Computed values

initially clean buckled-dimer Si(100)-p(2×2) with 10.2 Cl atoms added per nm², one impact of a neutral 25 eV H atom, 0° incidence (along the normal), aimed 0.1 Å from the top Si atom, passing an Cl 1.0 Å above the top at 1.85 Å and an Si at the top at 0.10 Å, slab temperature 0 K, depths from the uppermost host atom, positive into the slab by r²SCAN molecular dynamics (remark: the pseudopotentials make the closest collision's repulsion too low; one trajectory, not a mean) → depth z of the projectile 0.1 fs into the simulation -3.39 Å, depth z of the projectile 1 fs into the simulation -2.76 Å, depth z of the projectile 2 fs into the simulation -2.13 Å, depth z of the projectile 2.9 fs into the simulation -1.50 Å, depth z of the projectile 3.9 fs into the simulation -0.88 Å, depth z of the projectile 4.6 fs into the simulation -0.67 Å
(0001) face of α-quartz SiO2 bearing 9.7 geminal Si–OH per nm², after 5.6 HF per nm² were added, one impact of a neutral 25 eV Ar atom, normal incidence, aimed 0.1 Å from the highest Si atom, on a line passing 0.63 Å from O 3.1 Å above the top and 0.63 Å from H 2.6 Å above the top, slab at 0 K, depth measured below the host's highest atom, negative above it by r²SCAN molecular dynamics (remark: one trajectory, not a mean) → depth z of the projectile 1.2 fs into the simulation -6.35 Å, depth z of the projectile 7.1 fs into the simulation -5.70 Å, depth z of the projectile 13 fs into the simulation -5.06 Å, depth z of the projectile 20.4 fs into the simulation -4.35 Å, depth z of the projectile 30.3 fs into the simulation -3.72 Å, depth z of the projectile 41.2 fs into the simulation -3.19 Å